With HISS, we obtain for Ru₅Si₄Zr (P4/mmm) a N(E) within ~0.2 eV of E_F of 0.249 states/eV per atom.
With PBEsol, we obtain for FeGe₃Ir₄Sr₂ (P4̄m2) (uniaxial ε_[110] = +1.5%, ε_⊥ = 0) a N(E) within ~0.2 eV of E_F of 0.575 states/eV per atom, a spin polarization P close to the Fermi level of -33.71 %, a maximum local spin moment of 2.770 Bohr magnetons, an E_strain of 2.580 meV/atom and a σ_uniaxial (tensile > 0) of 3.120 GPa.
Calculations on Al5N3PSb (R3m) (on the lattice of Al5N3PAs) with r2SCAN yield a N(E) within ~0.2 eV of E_F of 0.158 states/eV per atom.
Calculations on Co₃MoTi₄ (P4/mmm) with LAK yield a N(E) within ~0.2 eV of E_F of 0.916 states/eV per atom.
Calculations on MoS₆SnV (P3m1) with rev-vdW-DF2 yield a N(E) within ~0.2 eV of E_F of 0.326 states/eV per atom, a spin polarization P close to the Fermi level of 39.52 % and a maximum local spin moment of 1.075 Bohr magnetons.
With WC, we obtain for Al₃CuPt₄ (P2/m) (lattice fixed to that of Ag₄CuAl₃) a N(E) within ~0.2 eV of E_F of 0.325 states/eV per atom.
With PBEsol, we obtain for TaAg (Cmme) a N(E) within ~0.2 eV of E_F of 0.689 states/eV per atom, a mean Fermi velocity ⟨v_F⟩ of 4.632 10⁵ m/s, a shear modulus (VRH average) of 46.11 GPa, a Young's modulus (Voigt–Reuss–Hill average) of 126.2 GPa, a Voigt-Reuss-Hill Poisson ratio ν_VRH of 0.368 and a speed of sound (longitudinal, polycrystalline) of 3.965 km s⁻¹.
Calculations on HfTe₂ (P6₃mc) ((0001) biaxial strain, ε = +0.8%) with LDA yield a N(E) within ~0.2 eV of E_F of 0.270 states/eV per atom.
Calculations on GeSiC (P-3m1) (-2.4% biaxial strain in the (0001) plane) with rev-vdW-DF2 yield a N(E) within ~0.2 eV of E_F of 0.172 states/eV per atom, an E_strain of 18.97 meV/atom and a mean in-plane stress σ_∥ (positive = tensile) of -8.737 GPa.
With LDA, we obtain for Al₆CoCu₂Ru (P3m1) a N(E) within ~0.2 eV of E_F of 0.346 states/eV per atom.
Calculations on KTmO2 (R-3m) with HSE06 yield a N(E) within ~0.2 eV of E_F of 0.773 states/eV per atom, a spin polarization P close to the Fermi level of -100 % and a maximum local spin moment of 1.947 Bohr magnetons.
With r2SCAN, we obtain for Pt₈Ti (I4/mmm) (under uniaxial strain of -2% in the [110] direction) a N(E) within ~0.2 eV of E_F of 0.891 states/eV per atom, an E_strain of 3.511 meV/atom and a σ_uniaxial (tensile > 0) of -3.626 GPa.
Calculations on CuHfPd (I4mm) with PBEsol yield a N(E) within ~0.2 eV of E_F of 0.398 states/eV per atom, a mean Fermi velocity ⟨v_F⟩ of 4.940 10⁵ m/s, a shear modulus (VRH average) of 61.86 GPa, a Young's modulus (Voigt–Reuss–Hill average) of 165.3 GPa, an elastic constant C11 of 203.0 GPa and an elastic constant C12 of 159.5 GPa.
Calculations on CoFe₂Zn (P4mm) with HSE06 yield a N(E) within ~0.2 eV of E_F of 0.386 states/eV per atom, a spin polarization P close to the Fermi level of -35.63 % and a maximum local spin moment of 3.128 Bohr magnetons.
With PBEsol, we obtain for La2PdPtGe2N2 (P-4m2) (+0.8% uniaxial strain along [110]) a N(E) within ~0.2 eV of E_F of 0.389 states/eV per atom, an E_strain of 0.475 meV/atom and a σ_uniaxial (tensile > 0) of 1.037 GPa.
Calculations on GaNaSi (P4/nmm) with r2SCAN+rVV10 (remark: doubtful) yield a N(E) within ~0.2 eV of E_F of 0.128 states/eV per atom.
Calculations on Hg2ZnS3 (P-3m1) with rVV10 yield a N(E) within ~0.2 eV of E_F of 0.419 states/eV per atom.
Calculations on AgBiIn₂ (R3m) with PBEsol yield a N(E) within ~0.2 eV of E_F of 0.373 states/eV per atom and a mean Fermi velocity ⟨v_F⟩ of 9.780 10⁵ m/s.
Calculations on HfNb₂P (Cmcm) ((001) biaxial strain, ε = +4.5%) with WC yield a N(E) within ~0.2 eV of E_F of 0.460 states/eV per atom.
With r2SCAN, we obtain for HfMo₂N₂Ti (Pm) ([001], [010] shear strain component = +6.75%) a N(E) within ~0.2 eV of E_F of 0.441 states/eV per atom, an E_strain of 29.18 meV/atom and a tangential stress of 10.74 GPa.
With WC, we obtain for VRu2TiN4 (P3m1) (remark: doubtful: the average over energy may be far from the value at the Fermi level itself, and can even change the other way) a N(E) within ~0.2 eV of E_F of 0.406 states/eV per atom.
Calculations on Ir₆MoNb (P6̄m2) (under uniaxial strain of +0.8% in the [11̄00] direction) with PBEsol (remark: doubtful: the average over energy may be far from the value at the Fermi level itself, and can even change the other way) yield a N(E) within ~0.2 eV of E_F of 0.479 states/eV per atom.
Calculations on AlRh₇ (Fm3̄m) with HSE06 yield a N(E) within ~0.2 eV of E_F of 0.456 states/eV per atom.
Calculations on Mo₂NbSi₂V₃ (Pmm2) (under uniaxial strain of +0.5% in the [010] direction) with r2SCAN+SOC yield a N(E) within ~0.2 eV of E_F of 0.614 states/eV per atom.